Computed values

formula & symmetry & method & remark & highest Γ-point phonon frequency [cm⁻¹] \\
\hline
FeNi2Ag & P4/mmm & PBEsol & without LO-TO splitting & 284 \\
Sc2TiAs3 & I4/mmm & PET-OMat-S (machine-learned potential) & without LO-TO splitting & 263 \\
Sc3BiS2 & Immm & PET-OMAD-S (machine-learned potential) & without LO-TO splitting & 322 \\
TaMoCo8Al2 & P3m1 & PBEsol & without LO-TO splitting & 409 \\
InMnGaBr6 & P312 & LDA & without LO-TO splitting & 209 \\
Pd4Ag5 & C2/m & EAM (force field) & without LO-TO splitting & 187 \\
VSnPtTe6 & Cm & MACE-MPA-0 (machine-learned potential) & without LO-TO splitting & 176 \\
Cu3AgCd2Si2Se8 & C2 & PET-OMAD-S (machine-learned potential) & without LO-TO splitting & 410 \\